{"compound": "α-Ti2O3", "system": "biaxially strained by +3% in the (0001) plane", "method": "PET-OMat-S (machine-learned potential)", "energy relative to the unstrained structure [meV/atom]": 13.63, "mean in-plane normal stress in the tension-positive convention [GPa]": 6.829}
{"compound": "cubic CsNaNiF6", "space_group": "#216", "method": "GGA-PBEsol", "calculated smallest valence-to-conduction band gap at the same k-point [eV]": 1.802}
{"compound": "tetragonal KNaPbN2", "space_group": "#115", "system": "uniaxial [110] strain of +0.75%", "method": "GGA-PBE", "energy relative to the unstrained structure [meV/atom]": 0.269, "uniaxial tensile stress (negative in compression) [GPa]": 0.703}
{"compound": "hexagonal NbMoSe2Te2", "space_group": "#187", "system": "biaxially strained by -2% in the (0001) plane", "method": "rev-vdW-DF2", "lattice constant a [Å]": 3.424, "cell parameter along the c axis [Å]": 13.49, "D_calc [g cm⁻³]": 7.297, "mean nearest-neighbor separation [Å]": 2.660, "shortest Mo–X distance (X in the first shell) [Å]": 2.718, "distance from molybdenum to the furthest atom in its first coordination sphere [Å]": 2.718}
{"compound": "monoclinic GaB4P5", "space_group": "#8", "system": "+2.4% biaxial strain in (001), no Poisson relaxation", "method": "LAK", "hole conductivity effective mass (directional harmonic mean) [m0]": 0.324}
{"compound": "tetragonal TaRhRu2", "space_group": "#123", "method": "GGA-PBEsol", "average volume per atom [A^3/atom]": 14.3}
{"compound": "cubic Li3Na", "space_group": "#225", "method": "GGA-PBEsol", "average volume per atom [A^3/atom]": 24.2}
{"compound": "CuSn4As3", "space_group": "P-6m2", "method": "PET-OMAD-S (machine-learned potential)", "C11 [GPa]": 60.29, "C12 [GPa]": 105.1, "C13 [GPa]": 34.09, "C33 [GPa]": 93.01, "C44 [GPa]": 8.52}
{"compound": "rhombohedral CdZnAsBr", "space_group": "#160", "method": "PBEsol+D3", "remark": "without LO-TO splitting", "highest optical phonon frequency at Γ [cm^-1]": 259}
{"compound": "rutile GeO2", "system": "uniaxial [100] strain of +1%", "method": "MACE-MPA-0 (machine-learned potential)", "energy relative to the unstrained structure [meV/atom]": 0.570, "uniaxial tensile stress (negative in compression) [GPa]": 1.855}
{"compound": "orthorhombic InGaAl2P4", "space_group": "#38", "method": "HSE06@PBE", "calculated band gap [eV]": 2.19}
{"compound": "hexagonal In2GaAlS6", "space_group": "#187", "system": "external pressure of 3 GPa", "method": "GGA-PBEsol", "(V − V0)/V0 [%]": -3.227}
{"compound": "tetragonal BaSrTi2O6", "space_group": "#123", "system": "external pressure of 1.5 GPa", "method": "PBEsol+U", "average volume per atom [A^3/atom]": 12.3}
{"compound": "trigonal ScBN2", "space_group": "#156", "method": "GW (G0W0 from PBE)", "calculated band gap [eV]": 2.97}
{"compound": "Ga4Sb3P", "space_group": "P-43m", "system": "-0.5% biaxial strain in the (001) plane", "method": "optB88-vdW", "calculated band gap [eV]": 0.00}
{"compound": "trigonal Cd4Hg2SeS5", "space_group": "#156", "system": "+4.5% biaxial strain in (11-20), no Poisson relaxation", "method": "GGA-PBEsol", "energy relative to the unstrained structure [meV/atom]": 38.55, "mean in-plane normal stress in the tension-positive convention [GPa]": 4.871}